Calculated properties

sulvanite-type Cu3TaS4 (space group P-43m), (110) surface, ending in half a plane of Cu2S2 over CuTaS2, from the bulk band edges | r2SCAN meta-GGA | IP: 4.96 eV
Ag3 Br8 Sb1 (space group R-3m, No. 166) | r²SCAN+rVV10 | net magnetization: 0.12 μB/atom
Ge1 Ni1 Pd1 (space group P4/nmm, No. 129), dilute As impurity | r2SCAN meta-GGA (remark: it replaces Ge; with a chemical potential of -1.06 eV for the replaced atom) | heat of solution ΔH_sol from the pure element: -0.65 eV
Bi2Se3 (space group C2/m), O on Se's site, site 4i at 0.17 0 0.14, in the growth that favours it most | r²SCAN+rVV10 with HSE06 band edges | formation energy in the +2 charge state with the Fermi level at the valence band maximum: 0.13 eV | formation energy in the +1 charge state with the Fermi level at the valence band maximum: 0.89 eV | formation energy in the 0 charge state with the Fermi level at the valence band maximum: 0.93 eV | formation energy in the -1 charge state with the Fermi level at the valence band maximum: 2.36 eV | formation energy in the -2 charge state with the Fermi level at the valence band maximum: 3.37 eV
YPd3S4 (space group Pm-3n), neutral Y vacancy, Y-rich | r2SCAN meta-GGA | E_form: 5.19 eV
BaAuSF (space group Cmme), Au vacancy | DD-RSH-CAM | (+1/-1) defect level above the top of the valence band: 0.32 eV | (+1/-1) defect level below the bottom of the conduction band: 2.82 eV
3C-SiC (space group F-43m, No. 216), Li substitutional on Si | HSE06 hybrid DFT | (+1/0) defect level above the top of the valence band: 0.37 eV | donor ionization energy (+1/0): 1.86 eV | acceptor ionization energy (0/-1): 1.26 eV | (0/-1) defect level below the bottom of the conduction band: 0.96 eV | (-1/-2) defect level above the top of the valence band: 1.74 eV | (-1/-2) defect level below the bottom of the conduction band: 0.49 eV
C8H14ClGaN6S2 (space group P-1), N vacancy, site 2i at 0.2 0.93 0.91, in equilibrium with the phases into which the crystal would decompose | r²SCAN+rVV10 with HSE06 band edges | defect formation energy E^f for a mid-gap Fermi level: 0.46 eV
diamond cubic Si (space group Fd-3m, No. 227), complex of Pt at a substitutional site and C at a substitutional site | HSE06 hybrid DFT | pair binding energy (p-type limit, E_F = E_v, positive = bound): 0.27 eV | pair binding energy (E_F = E_v + E_g/2, positive = bound): 0.70 eV | pair binding energy (n-type limit, E_F = E_c, positive = bound): 0.59 eV | pair binding energy (neutral pair from neutral constituents, positive = bound): 0.70 eV
CuZn2AlTe4 (space group I-42m), N on Te's site | r²SCAN+rVV10 with HSE06 band edges | acceptor ionization energy (0/-1): 0.05 eV | (0/-1) defect level below the bottom of the conduction band: 2.20 eV
HfSiO4 (space group I41/amd), La on Hf's site next to P on Si's site | HSE06 hybrid DFT | metastable acceptor ionization energy (0/-1): 6.77 eV | metastable (0/-1) defect level below the bottom of the conduction band: 0.47 eV | metastable (-1/-2) defect level above the top of the valence band: 5.08 eV | metastable (-1/-2) defect level below the bottom of the conduction band: 2.16 eV
Heusler Co2FeSi, (1 1 1) surface plane, a half layer of Fe termination above Co | r2SCAN meta-GGA | WF: 3.99 eV
Zn3O(SO4)2 (space group P21/m), Li on Zn's site, site 2e at 0.37 0.25 0.26 | r²SCAN with HSE06 band edges (remark: further charges may be stable) | N_unpaired (q = 0): 1 | N_unpaired (q = -1): 0.00
Ca1 In1 Zn2 (space group Pmma, No. 51), (1 0 1) surface plane, a half layer of Zn termination above Ca | r2SCAN meta-GGA | WF: 3.22 eV
Cu1 Ir1 Sr2 (space group R3m, No. 160) | r²SCAN+rVV10 | ΔE_f: -0.16 eV atom⁻¹
Al5 C3 N1 (space group P63mc, No. 186), missing C atom, on the 2b lattice site, (x, y, z) = (1/3, 2/3, 0.98) | r²SCAN with HSE06 band edges (remark: further charges may be stable) | (+2/+1) defect level above the top of the valence band: 1.33 eV | (+2/+1) defect level below the bottom of the conduction band: 0.30 eV | (+1/0) defect level above the top of the valence band: 1.57 eV | donor ionization energy (+1/0): 0.06 eV